ramsdellite-type TiO2 by r2SCAN → electrons per atom (filled shells, Ti 3d) 1.9, band centre from the valence band top (filled shells, Ti 3d) -3.22 eV, electrons per atom (filled shells, O 2p) 4.9, band centre from the valence band top (filled shells, O 2p) -2.39 eV